Calculations on CuGaGe [F-43m] with HISS (remark: without LO-TO splitting) yield a highest zone-center phonon of 192 cm⁻¹. With r²SCAN+D4, we obtain for BeCd4S5 [I-4] (remark: without LO-TO splitting) a highest zone-center phonon of 490 cm⁻¹. With DFT (r2SCAN), we obtain for AgBi3S6 [P-1] (+0.8% uniaxial strain along [010]) (remark: without LO-TO splitting) a highest zone-center phonon of 320 cm⁻¹. With PET-MAD-S 1.6 (machine-learned potential), we obtain for CNNb2V2 [P3m1] (remark: without LO-TO splitting) a highest zone-center phonon of 643 cm⁻¹. With DFT (r2SCAN), we obtain for SnSiGe2 [P3m1] (+1.5% uniaxial strain along [1-100]) (remark: without LO-TO splitting) a highest zone-center phonon of 387 cm⁻¹. Calculations on HgNO2 [P21/c] (at 6 GPa) with r²SCAN+D3(BJ) (remark: without LO-TO splitting) yield a highest zone-center phonon of 1464 cm⁻¹. Calculations on Ga2HfLaPd2 [P-3m1] with MACE-MPA-0 (machine-learned potential) (remark: without LO-TO splitting) yield a highest zone-center phonon of 192 cm⁻¹. Calculations on InSb2Te [P-1] (-0.5% biaxial strain in the (010) plane) with DFT (PBEsol) (remark: without LO-TO splitting) yield a highest zone-center phonon of 154 cm⁻¹. Calculations on CaGeHIn [P3m1] with HISS (remark: without LO-TO splitting) yield a highest zone-center phonon of 1213 cm⁻¹. With DFT (r2SCAN), we obtain for ScAlTe3 [P21/m] (remark: without LO-TO splitting) a highest zone-center phonon of 387 cm⁻¹. With DFT (r2SCAN), we obtain for IMgNSr [P63mc] (remark: without LO-TO splitting) a highest zone-center phonon of 475 cm⁻¹. With hybrid DFT (HSE06), we obtain for Zr2Se [P-3m1] (remark: without LO-TO splitting) a highest zone-center phonon of 233 cm⁻¹. With DFT (PBEsol), we obtain for VMo [Imma] (remark: without LO-TO splitting) a highest zone-center phonon of 297 cm⁻¹. Calculations on C2NbVW2 [Pm] with SevenNet-0 (machine-learned potential) (remark: without LO-TO splitting) yield a highest zone-center phonon of 636 cm⁻¹. Calculations on BiCo4In4Sb3 [P-43m] (+1% uniaxial strain along [110]) with PET-OMat-S (machine-learned potential) (remark: without LO-TO splitting) yield a highest zone-center phonon of 185 cm⁻¹. With DFT (r2SCAN), we obtain for F3Lu3SSe2 [R32] (remark: without LO-TO splitting) a highest zone-center phonon of 375 cm⁻¹.